First-principles data

Calculations on trigonal Cu2HfScSn2 (P3m1) with r²SCAN (remark: metallic, and in good metals electrons carry most of the heat) yield a K/G of 1.60, a longitudinal acoustic velocity of 4.66 km/s, a vt of 2.72 km/s, a mean sound velocity vm of 3.02 km/s, a characteristic Debye temperature Θ of 338 K and a theoretical minimum κL of 0.80 W/(m·K).
Calculations on Cd(H2PO3)2·H2O (P-1) with r2SCAN+rVV10 yield a K/G of 2.21, a longitudinal acoustic velocity of 4.45 km/s, a vt of 2.36 km/s, a mean sound velocity vm of 2.64 km/s, a characteristic Debye temperature Θ of 364 K and a theoretical minimum κL of 1.1 W/(m·K).
With r²SCAN, we obtain for ScRh2Ge (I4/mmm) (remark: metallic, and in good metals electrons carry most of the heat) a K/G of 2.41, a longitudinal acoustic velocity of 5.64 km/s, a vt of 2.92 km/s, a mean sound velocity vm of 3.27 km/s, a characteristic Debye temperature Θ of 395 K and a theoretical minimum κL of 1.1 W/(m·K).
With r²SCAN, we obtain for tetragonal Ru5Ti4Y (P4/mmm) (remark: metallic, and in good metals electrons carry most of the heat) a K/G of 2.10, a longitudinal acoustic velocity of 6.15 km/s, a vt of 3.32 km/s, a mean sound velocity vm of 3.70 km/s, a characteristic Debye temperature Θ of 443 K and a theoretical minimum κL of 1.1 W/(m·K).
Calculations on tetragonal Mg2PdRh (P4/mmm) with r²SCAN (remark: metallic, and in good metals electrons carry most of the heat) yield a K/G of 1.94, a longitudinal acoustic velocity of 5.27 km/s, a vt of 2.91 km/s, a mean sound velocity vm of 3.24 km/s, a characteristic Debye temperature Θ of 390 K and a theoretical minimum κL of 1.0 W/(m·K).
Calculations on tetragonal HfN4Sc4 (I4/m) with r²SCAN (remark: metallic, and in good metals electrons carry most of the heat) yield a K/G of 1.41, a longitudinal acoustic velocity of 7.63 km/s, a vt of 4.61 km/s, a mean sound velocity vm of 5.09 km/s, a characteristic Debye temperature Θ of 648 K and a theoretical minimum κL of 1.7 W/(m·K).
Calculations on monoclinic Ba2GeS2Te2 (P21/m) with r2SCAN+rVV10 yield a K/G of 1.96, a longitudinal acoustic velocity of 3.28 km/s, a vt of 1.81 km/s, a mean sound velocity vm of 2.02 km/s, a characteristic Debye temperature Θ of 189 K and a theoretical minimum κL of 0.38 W/(m·K).
Calculations on tetragonal Ca3YZn4 (P4/mmm) with r²SCAN (remark: metallic, and in good metals electrons carry most of the heat) yield a K/G of 1.46, a longitudinal acoustic velocity of 4.44 km/s, a vt of 2.65 km/s, a mean sound velocity vm of 2.93 km/s, a characteristic Debye temperature Θ of 303 K and a theoretical minimum κL of 0.65 W/(m·K).
Calculations on cubic CoCrMnSi (F-43m) with r²SCAN (remark: metallic, and in good metals electrons carry most of the heat) yield a K/G of 1.56, a longitudinal acoustic velocity of 6.50 km/s, a vt of 3.82 km/s, a mean sound velocity vm of 4.23 km/s, a characteristic Debye temperature Θ of 564 K and a theoretical minimum κL of 1.6 W/(m·K).
Calculations on Ta3NbRu2 (Cmmm) with r²SCAN (remark: metallic, and in good metals electrons carry most of the heat) yield a K/G of 2.25, a longitudinal acoustic velocity of 5.24 km/s, a vt of 2.77 km/s, a mean sound velocity vm of 3.09 km/s, a characteristic Debye temperature Θ of 363 K and a theoretical minimum κL of 0.93 W/(m·K).
With r²SCAN, we obtain for BaSnSi2O6 (Cmcm) a K/G of 1.81, a longitudinal acoustic velocity of 5.54 km/s, a vt of 3.12 km/s, a mean sound velocity vm of 3.47 km/s, a characteristic Debye temperature Θ of 418 K and a theoretical minimum κL of 1.1 W/(m·K).
With r2SCAN+rVV10, we obtain for monoclinic CuSeO3 (copper selenite) (P21/m) a K/G of 1.87, a longitudinal acoustic velocity of 3.23 km/s, a vt of 1.81 km/s, a mean sound velocity vm of 2.01 km/s, a characteristic Debye temperature Θ of 250 K and a theoretical minimum κL of 0.66 W/(m·K).
Calculations on tetragonal Ir2Ta5V (P-4m2) with r²SCAN (remark: metallic, and in good metals electrons carry most of the heat) yield a K/G of 1.93, a longitudinal acoustic velocity of 5.07 km/s, a vt of 2.81 km/s, a mean sound velocity vm of 3.13 km/s, a characteristic Debye temperature Θ of 366 K and a theoretical minimum κL of 0.92 W/(m·K).
With r²SCAN, we obtain for tetragonal Au2SnSr5 (I4/mcm) (remark: metallic, and in good metals electrons carry most of the heat) a K/G of 2.18, a longitudinal acoustic velocity of 2.95 km/s, a vt of 1.58 km/s, a mean sound velocity vm of 1.76 km/s, a characteristic Debye temperature Θ of 161 K and a theoretical minimum κL of 0.32 W/(m·K).
Calculations on tetragonal IrRuY2 (P4/mmm) with r²SCAN (remark: metallic, and in good metals electrons carry most of the heat) yield a K/G of 2.29, a longitudinal acoustic velocity of 4.56 km/s, a vt of 2.40 km/s, a mean sound velocity vm of 2.68 km/s, a characteristic Debye temperature Θ of 296 K and a theoretical minimum κL of 0.71 W/(m·K).
Calculations on orthorhombic Ag2SiTe3 (Cmc21) with r2SCAN+rVV10 yield a K/G of 3.34, a longitudinal acoustic velocity of 3.39 km/s, a vt of 1.57 km/s, a mean sound velocity vm of 1.77 km/s, a characteristic Debye temperature Θ of 170 K and a theoretical minimum κL of 0.38 W/(m·K).